Calculated properties

crystal  system  method  remark  log10 of the defect's diffusivity in cm²/s (charge +1, at 100 °C)  log10 of the defect's diffusivity in cm²/s (charge +1, at 200 °C)  log10 of the defect's diffusivity in cm²/s (charge +1, at 300 °C)  log10 of the defect's diffusivity in cm²/s (charge +1, at 400 °C)
interstitial H in amorphous InGaZnO4 (cooling rate of 270 × 10¹² K/s)  realization no. 6 of the 168-atom cell  HSE06 + transition-state theory with r²SCAN prefactors  a learned potential made the glass; the activation energy is too high, to judge by measurements  -19.5  -15.8  -13.4  -11.7